Formula & Space group & Method & Result \\
\hline
Ba2MnTeSe2 & Pnma & r2SCAN+rVV10 & electron density of states mass 0.63 m_e; effective density of conduction states at 300 K 1.2e+19 per cm³; distance to the next conduction band of its spin 0.10 eV; hole mass 1.1 m_e; hole density of states mass 1.1 m_e; effective density of valence states at 300 K 2.9e+19 per cm³ \\
K2HfTe3O12 & R-3m & DFT (r2SCAN) & electron density of states mass 0.42 m_e; effective density of conduction states at 300 K 6.8e+18 per cm³; distance to the next conduction band 3.14 eV; hole mass 3.0 m_e; hole density of states mass 8.8 m_e; effective density of valence states at 300 K 6.5e+20 per cm³ \\
BaSrInWO6 & C2/c & r2SCAN+U & electron density of states mass 4.0 m_e; effective density of conduction states at 300 K 2e+20 per cm³; distance to the next conduction band of its spin 0.12 eV; hole mass 7.7 m_e; hole density of states mass 6.9 m_e; effective density of valence states at 300 K 4.6e+20 per cm³ \\
KCu2AsS3 & P-1 & DFT (r2SCAN) & electron density of states mass 3.8 m_e; effective density of conduction states at 300 K 1.8e+20 per cm³; distance to the next conduction band 0.01 eV; hole mass 1.3 m_e; hole density of states mass 1.7 m_e; effective density of valence states at 300 K 5.3e+19 per cm³ \\
Y2AlF9 & P-3m1 & DFT (r2SCAN) & electron density of states mass 0.65 m_e; effective density of conduction states at 300 K 1.3e+19 per cm³; distance to the next conduction band 0.75 eV; hole mass 5.0 m_e; hole density of states mass 18 m_e; effective density of valence states at 300 K 2e+21 per cm³ \\
Rb2BeTiSe4 & Fddd & r2SCAN+rVV10 & electron density of states mass 1.9 m_e; effective density of conduction states at 300 K 6.7e+19 per cm³; distance to the next conduction band 0.00 eV; hole mass 1.1 m_e; hole density of states mass 1.6 m_e; effective density of valence states at 300 K 4.9e+19 per cm³ \\
CsClF4 & I4/mcm & DFT (r2SCAN) & electron density of states mass 2.1 m_e; effective density of conduction states at 300 K 7.4e+19 per cm³; distance to the next conduction band 0.16 eV; hole mass 14 m_e; hole density of states mass 19 m_e; effective density of valence states at 300 K 2.1e+21 per cm³ \\
Rb2Ca2US6 & C2/m & r2SCAN+rVV10 & electron density of states mass 32 m_e; effective density of conduction states at 300 K 4.6e+21 per cm³; distance to the next conduction band 0.30 eV; hole mass 2.5 m_e; hole density of states mass 3.3 m_e; effective density of valence states at 300 K 1.5e+20 per cm³ \\
Cs5AuPoO2 & P4/mmm & r2SCAN+rVV10 & electron density of states mass 1.2 m_e; effective density of conduction states at 300 K 3.2e+19 per cm³; distance to the next conduction band 1.10 eV; hole mass 2.3 m_e; hole density of states mass 6.8 m_e; effective density of valence states at 300 K 4.4e+20 per cm³ \\
AcScPuO6 & P-31c & DFT (r2SCAN) & electron density of states mass 19 m_e; effective density of conduction states at 300 K 2e+21 per cm³; distance to the next conduction band of its spin 0.00 eV; distance to the conduction bottom of the other spin 0.62 eV; hole mass 11 m_e; hole density of states mass 7.1 m_e \\
Lu2O2(CO3) (lutetium dioxycarbonate) & Fmm2 & DFT (r2SCAN) & electron density of states mass 1.9 m_e; effective density of conduction states at 300 K 6.3e+19 per cm³; distance to the next conduction band 0.79 eV; hole mass 1.7 m_e; hole density of states mass 7.2 m_e; effective density of valence states at 300 K 4.9e+20 per cm³ \\
Rb2XeF8 & Imm2 & DFT (r2SCAN) & electron density of states mass 8.4 m_e; effective density of conduction states at 300 K 6.1e+20 per cm³; distance to the next conduction band 0.92 eV; hole mass 8.9 m_e; hole density of states mass 15 m_e; effective density of valence states at 300 K 1.5e+21 per cm³ \\
KLuNiO3 & Cmcm & r2SCAN+U & electron density of states mass 9.1 m_e; effective density of conduction states at 300 K 6.9e+20 per cm³; distance to the next conduction band of its spin 0.00 eV; hole mass 3.2 m_e; hole density of states mass 3.5 m_e; effective density of valence states at 300 K 1.6e+20 per cm³ \\
Gd3AlCrS7 & P1 & DFT (r2SCAN) & electron density of states mass 6.2 m_e; effective density of conduction states at 300 K 3.9e+20 per cm³; distance to the next conduction band of its spin 0.17 eV; distance to the conduction bottom of the other spin 0.01 eV; hole mass 3.4 m_e; hole density of states mass 2.7 m_e \\
PbFe2Cl8 & C2/m & r2SCAN+U+rVV10 & electron density of states mass 16 m_e; effective density of conduction states at 300 K 1.6e+21 per cm³; distance to the next conduction band of its spin 0.00 eV; hole mass 4.0 m_e; hole density of states mass 7.6 m_e; effective density of valence states at 300 K 5.2e+20 per cm³ \\
K2Ag4Se3 & C2/m & DFT (r2SCAN) & electron density of states mass 0.22 m_e; effective density of conduction states at 300 K 2.5e+18 per cm³; distance to the next conduction band 1.06 eV; hole mass 0.35 m_e; hole density of states mass 0.73 m_e; effective density of valence states at 300 K 1.6e+19 per cm³ \\